DFT results

near-interface V_O, amorphous HfO2 on 1L WS2, at a depth of 5.2 Å in amorphous HfO2 from interface 1, 4-fold coordinated by Hf by HSE06+D3(BJ) (remark: one site in one model; one charge is only metastable; includes a wider rearrangement of the stack; not converged with the cell's size; a lower structure may be missing; this method missed its lab check; includes rebonding) → mass-weighted atomic displacement on charge capture or emission, ΔQ (+2/+1) 33.9 amu^½ Å
ordered Hf0.5Zr0.5O2 (space group Pc), vacancy–H defect pair (Vac_O–H_i), on the O sublattice with 2 Hf and 2 Zr neighbours, average bond length 2.19 Å, total magnetization 1 μB for q = 0 and 0 μB for q = -1, in a metastable structure at q = 0 by r2SCAN meta-GGA (remark: one charge is never the lowest (negative U)) → mass-weighted structural difference ΔQ = (Σ m_i ΔR_i²)^½ between charge states 0 and -1 2.58 amu^½ Å, largest shift in atomic position between the relaxed 0 and -1 charge states 0.68 Å
rutile titania, Cu substituting for Ti (CuTi), net spin moment: 4 μB for charge +1, 3 μB for charge 0 by DD-r2SCAN (remark: the same atoms are lower as another defect; depends on the cell's size) → mass-weighted structural difference ΔQ = (Σ m_i ΔR_i²)^½ between charge states +1 and 0 3.23 amu^½ Å, largest shift in atomic position between the relaxed +1 and 0 charge states 0.23 Å
quartz (silicon dioxide) (space group P3_221), Tc substituting for Si (TcSi), net spin moment: 1 μB for charge +2, 2 μB for charge +1 by HISS → mass-weighted structural difference ΔQ = (Σ m_i ΔR_i²)^½ between charge states +2 and +1 2.21 amu^½ Å, largest shift in atomic position between the relaxed +2 and +1 charge states 0.25 Å
a Ga vacancy near the interface of SiO2 on the polar faces of GaN, 6.0 Å into the GaN from interface 1, the Ga face, (0001), of GaN against SiO2, at a site bonded to 4 N by HSE06 hybrid DFT (remark: one site in one model; the defect moves or rebonds away from this site; not converged with the cell's size; an unsure charge correction; this method missed its lab check; includes rebonding) → mass-weighted atomic displacement on charge capture or emission, ΔQ (+3/0) 12.3 amu^½ Å
ferroelectric orthorhombic hafnium dioxide, In substituting for Hf (InHf), net spin moment: 2 μB for charge +1, 1 μB for charge 0 by HSE06 hybrid DFT (remark: the same atoms are lower as another defect) → mass-weighted structural difference ΔQ = (Σ m_i ΔR_i²)^½ between charge states +1 and 0 3.18 amu^½ Å, largest shift in atomic position between the relaxed +1 and 0 charge states 0.15 Å
beta-Si3N4 (space group P63/m), vacancy of N next to interstitial H, on the N site with 3 Si neighbours at a mean 1.73 Å, net spin 0 μB at charge 0 and 1 μB at charge -1, in a metastable form at charge -1 by HISS (remark: one charge is never the lowest (negative U)) → mass-weighted structural difference ΔQ = (Σ m_i ΔR_i²)^½ between charge states 0 and -1 1.78 amu^½ Å, largest shift in atomic position between the relaxed 0 and -1 charge states 0.23 Å
sinoite (disilicon dinitride oxide), Ni substituting for Si (NiSi), net spin moment: 3 μB for charge -1, 2 μB for charge -2 by HSE06 hybrid DFT → mass-weighted structural difference ΔQ = (Σ m_i ΔR_i²)^½ between charge states -1 and -2 1.74 amu^½ Å, largest shift in atomic position between the relaxed -1 and -2 charge states 0.27 Å